bare α-Al2O3(1-102), ordered monolayer of the alcohol C18H38O (R-OH → RO* + H*, R = octadecyl, H* on a surface anion) by rev-vdW-DF2 (remark: this kind of calculation missed its lab check) → surface coverage giving the lowest energy per molecule, out of 2.74 and 4.11 4.11 molecules/nm²